DFT results

(100) ordered TiSe0.5S0.5 surface (space group Imm2), film thickness 6.7 Å; PBE; EA: 3.81 eV
CdCoC2O6 (space group R-3); PBE (remark: doubtful); m_e*: 3.21 m₀
Sb4SeTe5 (space group P2/m), sheet, 2 layers; r2SCAN+D3(BJ) (remark: doubtful); cleavage energy E_cl: 0.31 J m⁻²
CrTiHfN3 (space group Imm2); MACE-MPA-0 (machine-learned potential); lowest optical-branch frequency at the BZ center (negative for an imaginary mode): 121.8 cm⁻¹